DFT results

[transition-state theory on optB88-vdW//r2SCAN+rVV10] Cu2O(100) with 5.6 bridging OH per nm² (a model of copper's native oxide), reaction C6H6N* + H* → aniline at a full inhibitor layer of aniline (bound by aniline + OH* → C6H6N* + H2O; 4.2 per nm²), 1.43 nm² cell (remark: r2SCAN+rVV10 missed its lab check on layers' densities and losses; a higher saddle may lie on the way; the loss may only thin the layer): log10 of net reaction events per site per second at 150 °C, disregarding competing reactions = -18.2, log10 of net reaction events per site per second at 250 °C, disregarding competing reactions = -11.1, log10 of net reaction events per site per second at 350 °C, disregarding competing reactions = -6.4, log10 of net reaction events per site per second at 450 °C, disregarding competing reactions = -3.0
[DFT-r2SCAN] amorphous InGaZnO₄ cooled from the melt at 3 K/ps, In atom (bonded to 6 O; 3.85 Å from the defect) at an O vacancy holding one H (charge +1; as H on metal; the missing O was bonded to 2 In and 1 Ga; nearest metals Ga at 1.9 Å, In at 2.0 Å, In at 2.4 Å, Ga at 3.3 Å and Zn at 3.4 Å) (remark: not checked against measurements; a learned potential made the glass; without the cell's charged background, about 0.2 eV higher per unit of positive charge; with the core hole its sign may differ): initial-state contribution to the In 1s binding energy shift from the average over In atoms in the defect-free film = 0.31 eV, initial-state indium 1s core-electron binding energy minus that of the same atom without the defect = 0.06 eV